Task: estimate the rev-vdW-DF2//r2SCAN+rVV10 result for the reaction 1/2 Br2(g) → Br(surface) on initially bare Mo(211), after adsorbing 12.4 Br per nm² (0.97 nm² cell) (remark: r2SCAN+rVV10 missed its lab check; a rebuilt layer, which a real surface needn't reach; r2SCAN+rVV10's magnetism here may be an artefact).
Answer: avg. reaction energy, zero to current coverage -1.89 eV and mean energy change of the reaction on going from 8.3 nm⁻² to this coverage -0.35 eV

Q: What does r2SCAN+rVV10 give for the reaction OH(surface) + HCl(g) → Cl(surface) + H2O(g) on OH/H-terminated GaN(10-10) (OH on every top Ga, H on every top N) with 1.0 OH nm⁻² exchanged for Cl (periodic surface cell, 0.99 nm² in area) (remark: not checked against measurements)?
A: The avg. reaction energy, zero to current coverage is -0.57 eV.

Q: What does RPBE//r2SCAN+rVV10 give for the reaction O(surface) + F2(g) → 2 F(surface) + 1/2 O2(g) on rearranged form of bare monoclinic ZrO2(001), after replacing 8.4 O per nm² by 2 F each (1.07 nm² cell) (remark: not checked against measurements; a rebuilt layer, which a real surface needn't reach)?
A: The avg. reaction energy, zero to current coverage is -4.49 eV.

Task: estimate the RPBE//r2SCAN+rVV10 result for the reaction HF(g) → HF(surface, split or whole) on initially adsorbate-free hexagonal La2O3(0001) bearing 1.7 adsorbed HF per nm² (periodic surface cell, 1.20 nm² in area) (remark: not checked against measurements; a rebuilt layer, which a real surface needn't reach).
Answer: avg. reaction energy, zero to current coverage -1.32 eV and mean energy change of the reaction on going from 0.8 nm⁻² to this coverage -1.42 eV

Q: What does rev-vdW-DF2//r2SCAN+rVV10 give for the reaction H(surface) + HCl(g) → Cl(surface) + H2(g) on diamond(111), with one H on each top C atom, after replacing 13.7 H per nm² by Cl (periodic surface cell, 0.88 nm² in area) (remark: r2SCAN+rVV10 missed its lab check on metals; this coverage is unstable against its neighbours, or a lower structure was missed)?
A: The avg. reaction energy, zero to current coverage is 2.03 eV and the mean energy change of the reaction on going from 9.1 nm⁻² to this coverage is 3.73 eV.

Task: estimate the RPBE//r2SCAN+rVV10 result for the reaction OH(surface) + 1/2 Br2(g) → Br(surface) + 1/2 O2(g) + 1/2 H2(g) on SrO-terminated, hydroxylated and reconstructed tetragonal SrTiO3(001) surface with two-Sr-bridging OH and lattice OH, after exchanging 0.8 OH per nm² for Br (periodic surface cell, 1.21 nm² in area) (remark: not checked against measurements).
Answer: avg. reaction energy, zero to current coverage 0.72 eV

Q: What does HSE06//r2SCAN+rVV10 give for the reaction 1/2 Cl2(g) → Cl(surface) on Ge(111), with one Cl on each top Ge atom, after adsorbing 9.6 Cl per nm² (1.25 nm² cell) (remark: r2SCAN+rVV10 missed its lab check on metals; a rebuilt layer, which a real surface needn't reach)?
A: The avg. reaction energy, zero to current coverage is -1.03 eV and the mean energy change of the reaction on going from 6.4 nm⁻² to this coverage is -1.20 eV.

Task: estimate the rev-vdW-DF2//r2SCAN+rVV10 result for the reaction OH(surface) + 1/2 Cl2(g) → Cl(surface) + 1/2 O2(g) + 1/2 H2(g) on Si(111) surface with every top-layer Si capped by one OH, after 0.9 OH per nm² are exchanged for Cl (periodic surface cell, 1.15 nm² in area) (remark: r2SCAN+rVV10 missed its lab check on metals).
Answer: avg. reaction energy, zero to current coverage 1.35 eV